Simulation summary

HfIr3 (Pm-3m), at 2 GPa
functional: DFT-PBEsol
density of states within about 0.2 eV of the Fermi energy: 0.688 states/eV per atom
average Fermi velocity: 5.075 10⁵ m/s

In2GaN3 (P-3m1, no. 164), at p = 10 GPa
functional: TASK
calculated direct band gap: 1.936 eV

BaTlSCl (R3m, no. 160)
functional: hybrid DFT (HSE06)
calculated bandgap energy: 3.46 eV

Ni5GeAs (P4/mmm)
functional: SevenNet-l3i5 (machine-learned potential)
lowest zone-center optical phonon frequency (negative if imaginary): 115.6 cm^-1

GaN (P42/mnm)
functional: SCAN0
calculated bandgap energy: 4.07 eV
measured: GaN (hexagonal, P63mc): band gap = 3.4 eV

epsilon-InSe
functional: HSE06+D3
volume: 30.1 Å^3/atom

Cu2PdZn4 (I4/mmm, no. 139)
functional: PET-OMAD-S (machine-learned potential)
C44: 76.92 GPa
ν_H: 0.344
v_L (polycrystal): 4.538 km s⁻¹
isotropic aggregate V_S: 2.213 km s⁻¹
elastic Debye temperature θ_D: 305.6 K

white tin (Sn)
functional: hybrid DFT (HSE06)
lowest zone-center optical phonon frequency (negative if imaginary): 47.38 cm^-1

Cs2CoClF5 (I4mm)
functional: WC
remark: doubtful: it includes the strain energy of another functional's geometry
ΔH_mix relative to Cs2CoF6 (Fm-3m) and Cs2CoCl6 (Fm-3m): 31.17 meV/atom

NaLiBe2P2 (P-3m1, no. 164)
functional: DFT-PBEsol
volume: 15.1 Å^3/atom

A15 Cr3Pt (Pm-3n, no. 223), at p = 1.5 GPa
functional: DFT (r2SCAN)
density of states within about 0.2 eV of the Fermi energy: 1.431 states/eV per atom

BeGeN2 (I-42d, no. 122), +0.8% isotropic strain within the (100) plane
functional: DFT (LDA)
volume: 9.2 Å^3/atom

ordered ZnS0.625Te0.375 (P3m1, no. 156)
functional: Stillinger-Weber (force field)
arithmetic mean of the Voigt and Reuss shear moduli: 34.97 GPa
VRH Young's modulus: 94.43 GPa
C11: 189.1 GPa
C12: 97.70 GPa
C13: 71.13 GPa
C33: 122.4 GPa

Pt, +3% strain along the [111] axis, no transverse cell relaxation
functional: DFT-PBEsol
room-temperature resistivity: 9.4 μΩ cm
measured: unstrained Pt (face-centered cubic, Fm-3m): resistivity = 10.6 μΩ cm

Rb2HgO2 (I4/mmm, no. 139), -3% equibiaxial strain in (110), other strain components zero
functional: DFT-PBEsol
calculated direct band gap: 2.212 eV

V3Cr2 (Fmmm, no. 69)
functional: DFT (r2SCAN)
volume: 12.4 Å^3/atom

VPd2Cu (P4/mmm)
functional: hybrid DFT (HSE06)
formation enthalpy: -0.23 eV per atom

HfV3Si2C6 (P3m1, no. 156)
functional: DFT-PBEsol
remark: without LO-TO splitting
highest Γ-point phonon frequency: 757 cm^-1

AlNbO4 (Cmmm, no. 65)
functional: DFT (r2SCAN)
CBM effective mass: 0.92 mₑ

CuAgCdSiSe2Te2 (P1)
functional: DFT (r2SCAN)
volume: 26.7 Å^3/atom

CoTe5 (P2/m, no. 10)
functional: DFT-PBEsol
density ρ: 7.061 g cm⁻³
mean nearest-neighbour distance: 2.754 Å
a-axis lattice constant: 3.868 Å
b-axis length: 5.854 Å
c lattice constant: 7.449 Å
angle β between the conventional lattice vectors a and c: 103.7 degrees

NbZrTa2N4 (Pmm2, no. 25)
functional: optB88-vdW
density of states within about 0.2 eV of the Fermi energy: 0.353 states/eV per atom

InSn (P4/mmm, no. 123), at p = 1 GPa
functional: optB88-vdW
remark: without LO-TO splitting
highest Γ-point phonon frequency: 85 cm^-1

VNO5 (P4/nmm, no. 129)
functional: HSE06+D3
remark: doubtful: two programs disagree under rVV10
c lattice constant: 4.336 Å